First-principles data

- Sr3TaVO8 (R3m, rhombohedral): r²SCAN+D3(BJ)-ATM (remark: doubtful) direction-averaged hole mass mh (harmonic mean) 2.455 m_0
- NaAlP2SeS5 (P1, triclinic): rVV10 (remark: doubtful) direction-averaged hole mass mh (harmonic mean) 1.302 m_0
- Zr3S2Se4 (R3): DFT-LDA direction-averaged hole mass mh (harmonic mean) 0.576 m_0
- I8BrCl3 (P1, triclinic): r²SCAN+D3(BJ) direction-averaged hole mass mh (harmonic mean) 2.343 m_0, highest Γ-point phonon frequency of the simulation cell 313.2 1/cm, enthalpy of mixing ΔH_mix from the P1 end members I2Br and I2Cl 4.065 meV per atom
- YSbO3 (R3m, rhombohedral): GGA-PBEsol direction-averaged hole mass mh (harmonic mean) 2.092 m_0, GH 23.95 GPa, polycrystalline Young's modulus (Hill) 64.47 GPa, highest Γ-point phonon frequency of the simulation cell 700.2 1/cm, Voigt-Reuss-Hill Poisson ratio ν_VRH 0.346, polycrystalline longitudinal sound velocity 4.541 km s⁻¹
- LiSrAs (P-6m2): GGA-PBEsol direction-averaged hole mass mh (harmonic mean) 0.502 m_0, GH 28.85 GPa, polycrystalline Young's modulus (Hill) 70.07 GPa, elastic stiffness c11 94.66 GPa, elastic stiffness c12 23.91 GPa
- AgZn2AlS4 (I-42m, tetragonal): DFT-LDA direction-averaged hole mass mh (harmonic mean) 0.508 m_0
- BiAg2GaS4 (I-4, tetragonal): r²SCAN direction-averaged hole mass mh (harmonic mean) 0.738 m_0
- BaLa2ZnSe5 (I4/mcm): r²SCAN direction-averaged hole mass mh (harmonic mean) 0.610 m_0
- lithium indium ditelluride (LiInTe2) (P3m1, trigonal): r²SCAN direction-averaged hole mass mh (harmonic mean) 0.409 m_0
- MgAgBr3 (R-3, rhombohedral): r²SCAN direction-averaged hole mass mh (harmonic mean) 1.303 m_0
- CdPbTeO6 (P312): r²SCAN+rVV10 direction-averaged hole mass mh (harmonic mean) 1.348 m_0
- Ba4ZnO5 (I4, tetragonal): DFT-LDA direction-averaged hole mass mh (harmonic mean) 1.591 m_0
- Zr2N2O (I4/mmm, tetragonal): WC (remark: doubtful) direction-averaged hole mass mh (harmonic mean) 0.736 m_0
- Na2LiAsSe4 (I-4, tetragonal): AM05 direction-averaged hole mass mh (harmonic mean) 0.996 m_0
- Al4C2SSe (I-4): r²SCAN direction-averaged hole mass mh (harmonic mean) 0.465 m_0, GH 71.88 GPa, polycrystalline Young's modulus (Hill) 178.8 GPa, elastic stiffness c11 181.9 GPa, elastic stiffness c12 79.36 GPa
- RbPN2 (I4/mcm, tetragonal): DFT-LDA direction-averaged hole mass mh (harmonic mean) 1.456 m_0, enthalpy of mixing ΔH_mix from the I4/mcm end members RbN3 and RbP3 195.3 meV per atom
- B2NP (I-42d): GFN1-xTB (tight binding) direction-averaged hole mass mh (harmonic mean) 1.415 m_0, GH 205.2 GPa, polycrystalline Young's modulus (Hill) 480.5 GPa, elastic stiffness c11 462.4 GPa, elastic stiffness c12 133.1 GPa
- Ba2Ca2As2O (I4/mmm, tetragonal): r²SCAN direction-averaged hole mass mh (harmonic mean) 0.300 m_0
- potassium azide (KN3) (P4/mmm, tetragonal): DFT-LDA direction-averaged hole mass mh (harmonic mean) 1.724 m_0, elastic stiffness c11 50.49 GPa, elastic stiffness c12 11.75 GPa, elastic stiffness c13 20.22 GPa, elastic stiffness c33 117.9 GPa
- HfSnGe2O8 (P2/m, monoclinic): AM05 direction-averaged hole mass mh (harmonic mean) 1.494 m_0
- Mg2Zn2Se3Te (C2, monoclinic): vdW-DF direction-averaged hole mass mh (harmonic mean) 0.369 m_0
- Zn3STe2 (P63mc, hexagonal): r²SCAN+SOC direction-averaged hole mass mh (harmonic mean) 0.245 m_0
- K3Ag3P2 (R-3m, rhombohedral): r²SCAN+D4 direction-averaged hole mass mh (harmonic mean) 0.569 m_0